Calculated properties

According to PBEsol+DMFT, NiAuAg2 (R3m, No. 160) has a maximum long-time d-shell magnetic moment in the paramagnetic phase of 0.520 μB, an instantaneous d-shell moment (maximum over sites) of 1.026 μB and a quasiparticle mass enhancement of 2.776.

At the PBEsol+DMFT level, MgVI4 (R-3m, No. 166) (+1.2% uniaxial deformation along [11-20]) shows a maximum long-time d-shell magnetic moment in the paramagnetic phase of 3.024 μB and an instantaneous d-shell moment (maximum over sites) of 3.114 μB.

At the PBEsol+DMFT level, MoTeS4 (P2/m, No. 10) (ε_biax = +1% in the (100) plane) shows a maximum long-time d-shell magnetic moment in the paramagnetic phase of 1.742 μB and an instantaneous d-shell moment (maximum over sites) of 2.350 μB.

According to PBEsol+DMFT, HfNbAg (P4/nmm, No. 129) has a maximum long-time d-shell magnetic moment in the paramagnetic phase of 0.134 μB, an instantaneous d-shell moment (maximum over sites) of 1.741 μB and a quasiparticle mass enhancement of 1.060.

According to PBEsol+DMFT, Sc2NbZn (P4/mmm, No. 123) has a maximum long-time d-shell magnetic moment in the paramagnetic phase of 0.139 μB, an instantaneous d-shell moment (maximum over sites) of 1.802 μB and a quasiparticle mass enhancement of 1.051.

At the PBEsol+DMFT level, CoSi (Pnma) shows a maximum long-time d-shell magnetic moment in the paramagnetic phase of 0.184 μB, an instantaneous d-shell moment (maximum over sites) of 1.337 μB and a quasiparticle mass enhancement of 1.433.

According to PBEsol+DMFT, TiSi2C3 (P63mc) (+2% uniaxial strain along [0001]) has a maximum long-time d-shell magnetic moment in the paramagnetic phase of 0.015 μB and an instantaneous d-shell moment (maximum over sites) of 1.463 μB.

At the PBEsol+DMFT level, CaNiMnGe2 (I-4m2, No. 119) shows a maximum long-time d-shell magnetic moment in the paramagnetic phase of 2.738 μB and an instantaneous d-shell moment (maximum over sites) of 3.110 μB.

According to PBEsol+DMFT, V4InC2Sb (P-6m2) has a maximum long-time d-shell magnetic moment in the paramagnetic phase of 0.249 μB, an instantaneous d-shell moment (maximum over sites) of 1.821 μB and a quasiparticle mass enhancement of 1.267.

At the PBEsol+DMFT level, Hf2VMoGa2 (P-4m2, No. 115) shows a maximum long-time d-shell magnetic moment in the paramagnetic phase of 0.222 μB, an instantaneous d-shell moment (maximum over sites) of 1.853 μB and a quasiparticle mass enhancement of 1.131.

At the PBEsol+DMFT level, Ba2V2Se2OF2 (I4/mmm, No. 139) (remark: not the ground state) shows a maximum long-time d-shell magnetic moment in the paramagnetic phase of 2.909 μB and an instantaneous d-shell moment (maximum over sites) of 3.011 μB.

According to PBEsol+DMFT, Fe2CuAl3 (P4/mmm, No. 123) has a maximum long-time d-shell magnetic moment in the paramagnetic phase of 0.347 μB, an instantaneous d-shell moment (maximum over sites) of 1.645 μB and a quasiparticle mass enhancement of 1.466.

At the PBEsol+DMFT level, NiZrO3 (R-3, No. 148) (ε_biax = +1% in the (10-10) plane) shows a maximum long-time d-shell magnetic moment in the paramagnetic phase of 1.886 μB and an instantaneous d-shell moment (maximum over sites) of 1.919 μB.

According to PBEsol+DMFT, Mg2NiAg (P4/mmm, No. 123) has a maximum long-time d-shell magnetic moment in the paramagnetic phase of 0.078 μB, an instantaneous d-shell moment (maximum over sites) of 0.853 μB and a quasiparticle mass enhancement of 1.170.

According to PBEsol+DMFT, WRu2Li (Fm-3m, No. 225) has a maximum long-time d-shell magnetic moment in the paramagnetic phase of 0.059 μB, an instantaneous d-shell moment (maximum over sites) of 1.481 μB and a quasiparticle mass enhancement of 1.088.

According to PBEsol+DMFT, CaPtNiGa2 (I-4m2, No. 119) has a maximum long-time d-shell magnetic moment in the paramagnetic phase of 0.099 μB, an instantaneous d-shell moment (maximum over sites) of 0.996 μB and a quasiparticle mass enhancement of 1.172.

At the PBEsol+DMFT level, TiVCo2Bi2 (P-4m2) (on the lattice of TiVCo2Sb2) shows a maximum long-time d-shell magnetic moment in the paramagnetic phase of 1.201 μB, an instantaneous d-shell moment (maximum over sites) of 2.202 μB and a quasiparticle mass enhancement of 1.877.

At the PBEsol+DMFT level, Co3Rh (Pm-3m, No. 221) (lattice fixed to that of Ir3Rh) shows a maximum long-time d-shell magnetic moment in the paramagnetic phase of 1.635 μB, an instantaneous d-shell moment (maximum over sites) of 1.922 μB and a quasiparticle mass enhancement of 6.643.

According to PBEsol+DMFT, TiFe (Cmmm) has a maximum long-time d-shell magnetic moment in the paramagnetic phase of 0.392 μB, an instantaneous d-shell moment (maximum over sites) of 1.779 μB and a quasiparticle mass enhancement of 1.488.

At the PBEsol+DMFT level, HfNi2Si2 (I4/mmm) shows a maximum long-time d-shell magnetic moment in the paramagnetic phase of 0.046 μB, an instantaneous d-shell moment (maximum over sites) of 0.963 μB and a quasiparticle mass enhancement of 1.132.

At the PBEsol+DMFT level, Co3NiSi4 (R3, No. 146) shows a maximum long-time d-shell magnetic moment in the paramagnetic phase of 0.070 μB, an instantaneous d-shell moment (maximum over sites) of 1.315 μB and a quasiparticle mass enhancement of 1.210.

At the PBEsol+DMFT level, ZrFe4Au (F-43m, No. 216) ((001) in-plane biaxial strain of -1.5%, no out-of-plane cell relaxation) shows a maximum long-time d-shell magnetic moment in the paramagnetic phase of 1.505 μB, an instantaneous d-shell moment (maximum over sites) of 2.230 μB and a quasiparticle mass enhancement of 3.549.

According to PBEsol+DMFT, vanadium diantimonide (I4/mcm, No. 140) (ε_biax = -2% in the (110) plane) has a maximum long-time d-shell magnetic moment in the paramagnetic phase of 0.420 μB, an instantaneous d-shell moment (maximum over sites) of 1.912 μB and a quasiparticle mass enhancement of 1.344.

At the PBEsol+DMFT level, SrTiF5 (C2/c, No. 15) (at p = 3 GPa) shows a maximum long-time d-shell magnetic moment in the paramagnetic phase of 0.982 μB and an instantaneous d-shell moment (maximum over sites) of 1.218 μB.

According to PBEsol+DMFT, Ba2TiS2Te2 (I4/mmm, No. 139) has a maximum long-time d-shell magnetic moment in the paramagnetic phase of 0.042 μB, an instantaneous d-shell moment (maximum over sites) of 1.483 μB and a quasiparticle mass enhancement of 1.055.

At the PBEsol+DMFT level, ordered W0.5Mo0.5Si1.75Ge0.25 (I4mm, No. 107) shows a maximum long-time d-shell magnetic moment in the paramagnetic phase of 0.000 μB, an instantaneous d-shell moment (maximum over sites) of 1.670 μB and a quasiparticle mass enhancement of 1.030.

According to PBEsol+DMFT, CaNiZn (Imma, No. 74) has a maximum long-time d-shell magnetic moment in the paramagnetic phase of 0.053 μB, an instantaneous d-shell moment (maximum over sites) of 0.912 μB and a quasiparticle mass enhancement of 1.156.

At the PBEsol+DMFT level, Hf2Pd (I4/mcm, No. 140) shows a maximum long-time d-shell magnetic moment in the paramagnetic phase of 0.006 μB, an instantaneous d-shell moment (maximum over sites) of 0.830 μB and a quasiparticle mass enhancement of 1.003.

According to PBEsol+DMFT, Ta8CoSi3 (P422) has a maximum long-time d-shell magnetic moment in the paramagnetic phase of 0.175 μB, an instantaneous d-shell moment (maximum over sites) of 1.470 μB and a quasiparticle mass enhancement of 1.049.

According to PBEsol+DMFT, Ru3Si (Fm-3m, No. 225) (lattice fixed to that of Fe3Si) has a maximum long-time d-shell magnetic moment in the paramagnetic phase of 0.399 μB, an instantaneous d-shell moment (maximum over sites) of 1.541 μB and a quasiparticle mass enhancement of 1.319.

According to PBEsol+DMFT, RhPt2Zn (Cmmm, No. 65) has a maximum long-time d-shell magnetic moment in the paramagnetic phase of 0.129 μB, an instantaneous d-shell moment (maximum over sites) of 1.243 μB and a quasiparticle mass enhancement of 1.103.

According to PBEsol+DMFT, CoPtMn (Imm2, No. 44) has a maximum long-time d-shell magnetic moment in the paramagnetic phase of 2.937 μB and an instantaneous d-shell moment (maximum over sites) of 3.291 μB.